DFT results

formula & space group & case & theory & remark & substitutional energy [eV] \\
\hline
trigonal IrGe4 & P3_121 & substitutional Sb impurity at the Ir site, 1-in-6 replacement & DFT-LDA & doubtful: it includes the strain energy of another functional's geometry & 3.22 \\
zincblende HgS & - & substitutional vanadium impurity at the Hg site, 1-in-27 replacement & MACE-MPA-0 (machine-learned potential) & - & -1.13 \\
cubic CaMgAl4 & F-43m & substitutional Y impurity at the Ca site, 1-in-8 replacement & r²SCAN & - & -0.74 \\
Ti3Pt4Si4 & C2/m & Sn substituting for Si (next to 6 Pt and 3 Ti), 1 in 12 & optPBE-vdW & doubtful: it includes the strain energy of another functional's geometry & 1.52 \\
Hg2Ge2P3As & C2 & Si substituting for P (site 2 of 2), 1 in 12 & HSE & doubtful: it includes the strain energy of another functional's geometry & 1.25 \\
Bi3Sb3Se2Te7 & P3m1 & Br substituting for Te (site 7 of 7), 1 in 21 & PET-MAD-S 1.6+D3(BJ) (machine-learned potential) & - & -0.89 \\
orthorhombic Pd2B & Pnnm & substitutional Cu impurity at the Pd site, 1-in-16 replacement & MACE-MPA-0 (machine-learned potential) & - & 1.07 \\
monoclinic Si2CN4 & Pc & substitutional Cr impurity at the Si site, 1-in-8 replacement & GGA-PBEsol & doubtful: it relaxed to a cell whose proportions differ from the given one's by over 8% & 3.00 \\
orthorhombic MgB4 & Pnma & substitutional Cd impurity at the B site (4-fold site), 1-in-32 replacement & r2SCAN+SOC & - & 5.68 \\
anti-CdI2-type Ti2O & - & substitutional Al impurity at the Ti site, 1-in-18 replacement & r2SCAN+SOC & - & 0.94 \\
tetragonal Sr2Ca2SbBiO & I4mm & substitutional As impurity at the Bi site, 1-in-5 replacement & optB88-vdW & - & -0.69 \\
Co3ZnC & R-3m & Mg substituting for Zn, 1 in 7 & MACE-MPA-0 (machine-learned potential) & - & -0.33 \\
trigonal CoAl6Si2 & P31m & substitutional Ni impurity at the Si site, 1-in-12 replacement & r²SCAN & doubtful & -1.32 \\
rhombohedral Ba2Mg17 & R-3m & substitutional K impurity at the Ba site, 1-in-4 replacement & DFT-LDA & doubtful: it includes the strain energy of another functional's geometry & 1.21 \\
Sc2IrAl & Fm-3m & Y substituting for Sc, 1 in 16 & PET-OMAD-S (machine-learned potential) & - & 0.53 \\
orthorhombic PNO & I2_12_12_1 & substitutional As impurity at the P site, 1-in-12 replacement & r2SCAN+D3(BJ) & doubtful: it includes the strain energy of another functional's geometry & 3.37 \\
monoclinic Al7N2As5 & Cm & substitutional Se impurity at the As site (site 3 of 3), 1-in-10 replacement & vdW-DF-cx & doubtful: it includes the strain energy of another functional's geometry & -0.47 \\
tetragonal ZrSe2 & P4/nmm & substitutional Bi impurity at the Se site (8-fold site), 1-in-16 replacement & HSE & doubtful: it includes the strain energy of another functional's geometry & 2.97 \\
trigonal Sr3TaAl2O9 & P-3m1 & substitutional Hf impurity at the Sr site (site 2 of 2), 1-in-9 replacement & r2SCAN+SOC & doubtful: it includes the strain energy of another functional's geometry & -3.20 \\
scheelite-type HfGeO4 & - & substitutional Re impurity at the Hf site, 1-in-10 replacement & r²SCAN & doubtful: two programs disagree under PBEsol & 9.49 \\
chalcopyrite MgSiP2 & I-42d & Sn substituting for Mg, 1 in 10 & r2SCAN+D3(BJ)-ATM & - & 3.01 \\
tetragonal Ti2VCN2 & I4mm & substitutional O impurity at the C site, 1-in-5 replacement & r2SCAN+rVV10 & - & -4.16 \\
trigonal In2Ga2P3Sb & P3m1 & substitutional Si impurity at the P site (site 1 of 3), 1-in-12 replacement & DFT-LDA & doubtful: it includes the strain energy of another functional's geometry & 1.11 \\
rhombohedral La6NbO12 & R-3 & substitutional Ca impurity at the La site, 1-in-12 replacement & r²SCAN & - & 4.05 \\
orthorhombic ordered MgS0.25Te0.75 & Pmm2 & substitutional Cl impurity at the S site, 1-in-4 replacement & GGA-PBEsol & - & 1.19 \\
tetragonal Y5BSe4 & I4/m & substitutional Sc impurity at the Y site (next to 2 B and 4 Se), 1-in-15 replacement & DFT-LDA & doubtful: it includes the strain energy of another functional's geometry & 0.51 \\
trigonal Ge3SeTe2 & P3m1 & substitutional P impurity at the Se site, 1-in-4 replacement & GGA-PBEsol & - & 0.81 \\
hexagonal ordered W0.5Mo0.5Te2 & P-6m2 & substitutional Br impurity at the Te site (next to 3 Mo), 1-in-16 replacement & r2SCAN+rVV10 & - & 0.24 \\
monoclinic Pt7Cu5 & C2 & substitutional Au impurity at the Pt site (site 3 of 5), 1-in-21 replacement & r²SCAN & - & 0.28 \\
trigonal ZnO & P3m1 & substitutional Al impurity at the Zn site (site 4 of 5), 1-in-15 replacement & HSE & doubtful: it includes the strain energy of another functional's geometry & -2.44 \\
AgAlO2 & Pna21 & Na substituting for Ag, 1 in 8 & SevenNet-0 (machine-learned potential) & - & -2.82 \\
BaAg4As2 & P42/mnm & S substituting for As, 1 in 8 & r²SCAN & - & -0.78 \\